{"compound": "amorphous SiO2 with 4.1 OH per nm²", "system": "reaction O-H* + Mn(iPr-amd)2 → O-Mn(iPr-amd)* + HiPr-amd (Mn(iPr-amd)2 = bis(N,N'-diisopropylacetamidinato)manganese) at a full inhibitor layer of (dimethylamino)trimethylsilane (bound by SiMe3(NMe2) + H* → SiC3H9* + C2H7N; 2.8 per nm²), less one molecule per cell,, 1.45 nm² cell, gas at 10 Pa", "method": "transition-state theory on optB88-vdW//r2SCAN+rVV10", "remark": "not checked against measurements; crowded by its periodic images; one patch of a glass that a learned potential made; the slab has a lower form; with estimated vibrations", "log₁₀ of the net reaction rate per surface site (s⁻¹) at 150 °C, side reactions ignored": 1.8, "log₁₀ of the net reaction rate per surface site (s⁻¹) at 250 °C, side reactions ignored": 0.4, "log₁₀ of the net reaction rate per surface site (s⁻¹) at 350 °C, side reactions ignored": -0.6}
{"compound": "aminated (001) surface of monoclinic HfO2 with bridging NH2 and OH densities of 3.8 and 3.8 nm⁻², respectively", "system": "reaction O-H* + Hf(NMe2)4 → O-Hf(NMe2)3* + HNMe2 (Hf(NMe2)4 = tetrakis(dimethylamido)hafnium), 1.06 nm² cell, gas at 10 Pa", "method": "transition-state theory on r2SCAN+rVV10", "remark": "this method missed its lab check on sticking probabilities; a lower path may exist; crowded by its periodic images; the slab has a lower form", "log₁₀ of the net reaction rate per surface site (s⁻¹) at 150 °C, side reactions ignored": 4.1, "log₁₀ of the net reaction rate per surface site (s⁻¹) at 250 °C, side reactions ignored": 4.1, "log₁₀ of the net reaction rate per surface site (s⁻¹) at 350 °C, side reactions ignored": 3.7, "log₁₀ of the net reaction rate per surface site (s⁻¹) at 450 °C, side reactions ignored": 2.6}
{"compound": "amorphous Si3N4 with 4.3×10¹⁴ cm⁻² NH2 and 4.3×10¹⁴ cm⁻² NH", "system": "reaction N-H* + Ru(acac)2(CO)2 → N-Ru(acac)(CO)2* + Hacac (Ru(acac)2(CO)2 = bis(acetylacetonato)dicarbonylruthenium), 2.33 nm² cell, gas at 10 Pa", "method": "transition-state theory on HSE06-D3(BJ)//r2SCAN+rVV10", "remark": "r2SCAN+rVV10 missed its lab check on sticking probabilities; its edge-sharing tetrahedra may be unusually reactive; one patch of a glass that a learned potential made; the saddle may be that of another motion; the slab has a lower form", "log₁₀ of the net reaction rate per surface site (s⁻¹) at 150 °C, side reactions ignored": -7.2, "log₁₀ of the net reaction rate per surface site (s⁻¹) at 250 °C, side reactions ignored": -5.7, "log₁₀ of the net reaction rate per surface site (s⁻¹) at 350 °C, side reactions ignored": -5.1, "log₁₀ of the net reaction rate per surface site (s⁻¹) at 450 °C, side reactions ignored": -4.8}
{"compound": "bare TiSi2 (C54) (001)", "system": "reaction [C2H5O]* + MoO2Cl2 → Cl* + [C2H5O]MoO2Cl at a full inhibitor layer of ethanol (bound by EtOH → C2H5O* + H*; 5.1 per nm²), 1.57 nm² cell, gas at 10 Pa", "method": "transition-state theory on r2SCAN+rVV10", "remark": "not checked against measurements; from a constrained structure, not a true saddle; other bonds change too; the slab has a lower form; the top may be a constrained point on the way into the layer; with estimated vibrations", "log₁₀ of the net reaction rate per surface site (s⁻¹) at 250 °C, side reactions ignored": 0.2, "log₁₀ of the net reaction rate per surface site (s⁻¹) at 400 °C, side reactions ignored": -0.3, "log₁₀ of the net reaction rate per surface site (s⁻¹) at 550 °C, side reactions ignored": -0.6}
{"compound": "clean Ru(0001)", "system": "reaction Ru(acac)3 → C15H20O6Ru* + H* (by C-H scission; Ru(acac)3 = tris(acetylacetonato)ruthenium) at a full inhibitor layer of acetic acid (bound by AcOH → C2H3O2* + ½ H2; 7.6 per nm²), less one molecule per cell,, 1.57 nm² cell, gas at 10 Pa", "method": "transition-state theory on r2SCAN+rVV10", "remark": "not checked against measurements; assumes that the H is carried off; with estimated vibrations", "log₁₀ of the net reaction rate per surface site (s⁻¹) at 150 °C, side reactions ignored": -7.3, "log₁₀ of the net reaction rate per surface site (s⁻¹) at 250 °C, side reactions ignored": -7.2, "log₁₀ of the net reaction rate per surface site (s⁻¹) at 350 °C, side reactions ignored": -7.1}
{"compound": "clean Cu(111)", "system": "reaction Ru(EtCp)2 → Ru(EtCp)* + EtCp* (Ru(EtCp)2 = bis(ethylcyclopentadienyl)ruthenium) at a full inhibitor layer of 1,3-diisopropylimidazol-2-ylidene (bound by IiPr → IiPr*; 1.3 per nm²), 1.48 nm² cell, gas at 10 Pa", "method": "transition-state theory on r2SCAN+rVV10", "remark": "not checked against measurements; the product can fall back, so it assumes a further step that takes 1 s; with estimated vibrations", "log₁₀ of the net reaction rate per surface site (s⁻¹) at 150 °C, side reactions ignored": -30.5, "log₁₀ of the net reaction rate per surface site (s⁻¹) at 250 °C, side reactions ignored": -27.1, "log₁₀ of the net reaction rate per surface site (s⁻¹) at 350 °C, side reactions ignored": -24.8}
{"compound": "clean W(110)", "system": "reaction HfCp2Cl2 → Hf(C5H5)2Cl* + Cl* (HfCp2Cl2 = dichlorobis(cyclopentadienyl)hafnium) at a full inhibitor layer of aniline (bound by aniline → C6H6N* + ½ H2; 2.7 per nm²), 1.48 nm² cell, gas at 10 Pa", "method": "transition-state theory on rev-vdW-DF2//r2SCAN+rVV10", "remark": "not checked against measurements; from a constrained structure, not a true saddle; the product can fall back, so it assumes a further step that takes 1 s; the top may be a constrained point on the way into the layer; with estimated vibrations", "log₁₀ of the net reaction rate per surface site (s⁻¹) at 150 °C, side reactions ignored": -6.0, "log₁₀ of the net reaction rate per surface site (s⁻¹) at 250 °C, side reactions ignored": -7.7, "log₁₀ of the net reaction rate per surface site (s⁻¹) at 350 °C, side reactions ignored": -8.9}
{"compound": "pristine (100) surface of TiN", "system": "reaction Ru(acac)2(CO)2 → Ru(acac)(CO)2* + acac* (Ru(acac)2(CO)2 = bis(acetylacetonato)dicarbonylruthenium), 1.78 nm² cell, gas at 10 Pa", "method": "transition-state theory on optB88-vdW//r2SCAN+rVV10", "remark": "r2SCAN+rVV10 missed its lab check on sticking probabilities; from a constrained structure, not a true saddle; the adsorbed molecule has a nearly broken bond; with estimated vibrations", "log₁₀ of the net reaction rate per surface site (s⁻¹) at 150 °C, side reactions ignored": -29.5, "log₁₀ of the net reaction rate per surface site (s⁻¹) at 250 °C, side reactions ignored": -21.8, "log₁₀ of the net reaction rate per surface site (s⁻¹) at 350 °C, side reactions ignored": -16.6, "log₁₀ of the net reaction rate per surface site (s⁻¹) at 450 °C, side reactions ignored": -12.8}